DFT-r2SCAN run on V4AuAsN2 [P-6m2], (11-20) surface plane, 7.5 Å thick layer finished: mean distance to the nearest neighbour = 2.102 Å, distance between the film's outermost nuclei = 6.900 Å, shortest distance between two atoms = 1.815 Å
DFT-PBEsol run on UPtAl [P-62m], (10-10) surface plane, 17.8 Å thick layer finished: mean distance to the nearest neighbour = 2.706 Å, distance between the film's outermost nuclei = 16.58 Å, shortest distance between two atoms = 2.588 Å
DFT-HSE06 run on ScBi3O6 [P2_1/c], (010) surface plane, 9.2 Å thick layer finished: mean distance to the nearest neighbour = 2.093 Å, distance between the film's outermost nuclei = 7.856 Å, shortest distance between two atoms = 1.944 Å
DFT-PBEsol run on Fe4Co3, (001)-oriented slab, film thickness ~10 Å, {100}-oriented with respect to the parent cubic axes, Mn in place of the outermost Fe finished: mean distance to the nearest neighbour = 2.434 Å, height between the outermost atoms = 8.551 Å, distance from a replaced site to the nearest atom of the rest of the film = 2.466 Å
DFT-PBEsol run on TiV2, (110)-oriented slab, ~9 Å thick, outermost Ti replaced by Sc finished: mean distance to the nearest neighbour = 2.434 Å, height between the outermost atoms = 7.232 Å, distance from a replaced site to the nearest atom of the rest of the film = 2.817 Å
DFT-HSE06 run on AcAt3 [P6_3/m], (0001) surface plane, 9.8 Å thick layer finished: mean distance to the nearest neighbour = 3.397 Å, distance between the film's outermost nuclei = 8.172 Å, shortest distance between two atoms = 3.362 Å
DFT-PBEsol run on MAX-phase Zr2GaC, (10-10) surface plane, 14.3 Å thick layer finished: mean distance to the nearest neighbour = 2.401 Å, distance between the film's outermost nuclei = 12.88 Å, shortest distance between two atoms = 2.189 Å
DFT-r2SCAN run on MgHf5Ir6 [Immm], (001) surface plane, 19.6 Å thick layer finished: mean distance to the nearest neighbour = 2.747 Å, distance between the film's outermost nuclei = 18.06 Å, shortest distance between two atoms = 2.620 Å
DFT-PBEsol run on CsAgSnCl6 [P312], (11-20) surface plane, 13.6 Å thick layer finished: mean distance to the nearest neighbour = 2.515 Å, distance between the film's outermost nuclei = 13.31 Å, shortest distance between two atoms = 2.283 Å
DFT-HSE06 run on Cd2HgSe2Te [Cm], (010) surface plane, 6.6 Å thick layer finished: mean distance to the nearest neighbour = 2.641 Å, distance between the film's outermost nuclei = 4.953 Å, shortest distance between two atoms = 2.586 Å
DFT-r2SCAN run on TiRh5Ga4 [P4/mmm], (110) surface plane, 8.3 Å thick layer finished: mean distance to the nearest neighbour = 2.558 Å, distance between the film's outermost nuclei = 6.787 Å, shortest distance between two atoms = 2.499 Å
DFT-r2SCAN run on Ba4GaO [Pmn2_1], (100) surface plane, 10.6 Å thick layer finished: mean distance to the nearest neighbour = 2.708 Å, distance between the film's outermost nuclei = 9.119 Å, shortest distance between two atoms = 2.393 Å